DFT results

Within RPBE, the coincidence interface of NiAl(110) with Ta-terminated WC-type TaN(0001) (commensurate 13:20 interface supercell, rotated 16.1°, TaN strained 1.5%/-0.6%) (remark: not checked against measurements; an idealized interface) is found to have a work of cleaving inside the NiAl, leaving its interfacial layer attached of 2.52 J/m².
Within GGA-PBEsol, the coincidence interface of NiAl(110) with N-terminated wurtzite AlN(000-1) (commensurate 8:11 interface supercell, rotated 12.4°, AlN strained 3.7%/-2.7%) (remark: not checked against measurements; an idealized interface; the partner is strained, as a thick film wouldn't be; a lower structure may exist; its electronic or magnetic state is unsure) is found to have a work of cleaving inside the NiAl, leaving its interfacial layer attached of 3.64 J/m².